According to r²SCAN+rVV10, Fr4Sb2Se5 [Cm, #8] has a Sb–Se nearest-neighbor distance of 2.53 Å and a Fr–Se nearest-neighbor distance of 3.57 Å.

At the DFT (r2SCAN) level, AuPt2Zn [P4/mmm, #123] shows a Pt–Zn nearest-neighbor distance of 2.63 Å and a minimum Au–Au interatomic distance of 2.85 Å.

According to DFT (r2SCAN), Ag7F12V [R-3, #148] has a V–F nearest-neighbor distance of 1.81 Å and an Ag–F nearest-neighbor distance of 2.20 Å.

At the r²SCAN+rVV10 level, Br6Na3Sc [P-31c, #163] shows a Sc–Br nearest-neighbor distance of 2.66 Å and a Na–Br nearest-neighbor distance of 2.88 Å.

At the DFT (r2SCAN) level, BePtSi [Pnma, #62] shows a Pt–Be nearest-neighbor distance of 2.28 Å and a Be–Si nearest-neighbor distance of 2.41 Å.

At the DFT (r2SCAN) level, Ag3Ca2Zn [Fmmm, #69] shows an Ag–Zn nearest-neighbor distance of 2.60 Å and a Ca–Ag nearest-neighbor distance of 3.22 Å.

According to r²SCAN+rVV10, Ag2BaCl8 [I422, #97] has an Ag–Cl nearest-neighbor distance of 2.32 Å and a Ba–Cl nearest-neighbor distance of 3.13 Å.

At the DFT (r2SCAN) level, Sc2Zr2Rh3 [R-3m] shows a Zr–Rh nearest-neighbor distance of 2.73 Å and a Sc–Rh nearest-neighbor distance of 2.82 Å.

At the DFT (r2SCAN) level, Ba2Ga4InSn3 [P-4m2, #115] shows a Ga–Sn nearest-neighbor distance of 2.72 Å, an In–Ga nearest-neighbor distance of 2.85 Å and a Ba–Ga nearest-neighbor distance of 3.62 Å.

At the DFT (r2SCAN) level, AlVW4 [C2/m, #12] shows a minimum W–W interatomic distance of 2.64 Å, a V–W nearest-neighbor distance of 2.67 Å and a V–Al nearest-neighbor distance of 2.72 Å.

At the r²SCAN+rVV10 level, CH6BeBr3P [Pc] shows a C–H nearest-neighbor distance of 1.09 Å, a P–H nearest-neighbor distance of 1.39 Å and a Be–Br nearest-neighbor distance of 2.13 Å.

According to DFT (r2SCAN), Al6Co [Cmcm, #63] has a Co–Al nearest-neighbor distance of 2.41 Å.

At the r²SCAN+rVV10 level, PuSn2F8 [C2/m] shows a Sn–F nearest-neighbor distance of 2.15 Å and a Pu–F nearest-neighbor distance of 2.22 Å.

According to DFT (r2SCAN), Ba2Sr2Zn [I4/mmm, #139] has a Ba–Zn nearest-neighbor distance of 3.52 Å and a minimum Sr–Sr interatomic distance of 4.19 Å.

According to DFT (r2SCAN), BaMgS4Si [P21/m, #11] has a Si–S nearest-neighbor distance of 2.09 Å, a Mg–S nearest-neighbor distance of 2.45 Å and a Ba–S nearest-neighbor distance of 3.21 Å.

At the DFT (r2SCAN) level, Ca3In2Si4 [C2/m, #12] shows a minimum Si–Si interatomic distance of 2.47 Å, an In–Si nearest-neighbor distance of 2.62 Å and a Ca–Si nearest-neighbor distance of 2.91 Å.